Calculations on ThIrGa (P-62m) with r²SCAN yield a formation energy from the elements of -0.98 eV atom⁻¹.
With HSE06, of the electrons alone, at long wavelengths, we obtain for LaMgO$_4$B (Pnma) a n$_{max}$ − n$_{min}$ of 0.044 and an index of refraction of 1.823.
Calculations on Cs2TlSbI6 (Fm-3m) with r²SCAN, averaged at 300 K yield a ⟨m$_h$*⟩ of 0.14 m_e.
Calculations on Cs2S2 (P63/mmc) with r²SCAN+rVV10 yield a G-modulus of 9.2 GPa and a Young modulus of 23.1 GPa.
With HSE06+D3, we obtain for GaSeCl (Pnnm) a volume per atom of 24.6 A^3/atom.
Calculations on the Ra-Pt compound Ra$_2$Pt (P$\bar{3}$m1) with r²SCAN yield a density of 7.23 g cm⁻³, a formation energy with respect to competing phases of -62 meV/atom, a cohesion energy of 3.51 eV atom⁻¹ and a total DOS at the Fermi energy of 0.43 per eV per atom.
Calculations on Sr2Ca2SnS5 (C2) with HSE yield a calculated E$_g$^dir of 2.68 eV.
Calculations on RbBr2F (Cmcm) with r²SCAN+rVV10 yield a net spin moment of 0.00 μB per atom.
Calculations on cesium calcium tantalum oxide (CsCaTaO₄) (P2₁/m, monoclinic) with r²SCAN (remark: without LO-TO splitting) yield an ω$_{max}$(Γ) of 780 cm-1.
Calculations on NiCoSiP (Pmc2$_1$) with r²SCAN yield a 300 K resistivity of 8-nm-wide square nanowires calculated with the r²SCAN functional of 20.0 micro-ohm cm.
With r²SCAN+rVV10, we obtain for KYbAu2Sb2 (P-3m1) a volume per atom of 27.7 A^3/atom.
With r²SCAN, we obtain for FePSe (P2$_1$2$_1$2) a volume per atom of 14.5 A^3/atom.
With anisotropic Eliashberg theory in PBEsol, we obtain for CuBa$_2$S$_2$Cl$_2$ (I4/mmm) an anisotropic Eliashberg T$_c$ of 0.0 K.
Calculations on RhIrO4 (P2/c) with r²SCAN, from the optical spectrum yield a Drude plasma frequency of 1.60 eV.
With HSE, we obtain for BeN$_2$O$_6$ (I$\bar{4}$2d) a calculated bandgap of 5.76 eV.
Calculations on Ca$_2$IBrF$_2$ (P4mm) with vdW-DF3-opt2 yield a formation energy from the elements of -3.02 eV atom⁻¹.